Simulation summary

Hf2Zr3Se10 in C2/m, sheet, 2 layers by HSE06+D3 => computed minimum direct band gap 1.180 eV
PbS2 in Pa-3, Al substituting for Pb, 1 in 16 by PBEsol => substitutional energy -0.49 eV
Sr2ZnAl3 (010) in Cm, 11.7 Å slab by PBEsol => computed electronic band gap 0.00 eV
Ti5Se4 in I4/m, P_Se, 1 of 12 replaced by HSE06 => substitutional energy 0.27 eV
AgSO4 in I-4, Se_O, 1 of 16 replaced by PBEsol => average DOS within approximately ±0.4 eV of the Fermi level 0.313 states/eV per atom
L12 TiCo3 in Pm-3m by PBEsol (remark: doubtful: the k-mesh, or the interpolation on it, may be too coarse) => unit-cell parameter a 3.548 angstrom [observed: a = 3.614 Å (cubic)]
YCo2Si2 (100) in I4/mmm, 5.7 Å slab by PET-OMat-S (machine-learned potential) => γ_surf 2.03 J m-2
ZrBrCl in P21/m, sheet, 2-layer by r2SCAN+D3(BJ)-ATM => IP 4.57 eV
RbC3O3 in C2/m by r2SCAN => median energy of optical excitations 1.743 eV
VRh3 in Pm-3m, Ta substituting for V, 1 in 8 by optB88-vdW (remark: doubtful: it includes the strain energy of another functional's geometry) => substitutional energy -0.84 eV
Ta2Se9 in P-1, neutral Se vacancy (site 7 of 9), 44-atom cell, Ta-rich by rev-vdW-DF2 (remark: doubtful: it includes the strain energy of another functional's geometry) => energy of formation 0.23 eV
CaSn2Te3 (10-10) in P-3m1, 7.7 Å slab by r2SCAN+rVV10 => γ_surf 0.54 J m-2
MgHf2O5 (001) in Cmcm, 15.5 Å slab by PBEsol => electron affinity (EA) 1.75 eV
RaBiO2I in C2/c, N substituting for O, 1 in 12 by r2SCAN => substitutional energy 4.97 eV
FeGa3 in P42/mnm, Pt_Ga (3-fold site), x_Pt = 4.17% by r2SCAN (remark: doubtful) => net spin magnetisation per cell 5 μ_B, maximum local spin moment 1.789 μ_B
Al2O3 (10-10) in P63/mmc, 5.2 Å slab by PBEsol => IP 6.53 eV
Cu2O3 in Fdd2 by r2SCAN+D3(BJ) (remark: doubtful: it relaxed to a cell whose proportions differ from the given one's by over 8%) => volume 9.6 Å3/atom
Hf4ZrC2N3 in C2/m, (110) surface, 9.1 Å film by optB88-vdW (remark: doubtful: it includes the strain energy of another functional's geometry) => γ_surf 3.49 J m-2
Nb4CuNiAl6 in P2/m by HSE06 => average DOS within approximately ±0.4 eV of the Fermi level 0.302 states/eV per atom
RbMgRhCl6 in P312, F substituting for Cl, 1 in 18 by HSE06 => computed largest gap near EF 3.621 eV, computed E_LUMO − E_HOMO 3.621 eV
K4ICl3 in Pm-3m by PET-OMAD-S (machine-learned potential) => formation enthalpy -1.84 eV per atom
Ca2Ni4InSb3 in C222, Sr_Ca, 1 of 6 replaced by r2SCAN+SOC => average DOS within approximately ±0.4 eV of the Fermi level 0.534 states/eV per atom
LaRu2GeN in Cmcm by PET-MAD-S 1.6 (machine-learned potential) => formation enthalpy -0.70 eV per atom
PdNb2S4Se2 in C2/m by LDA => average DOS within approximately ±0.2 eV of the Fermi level 0.181 states/eV per atom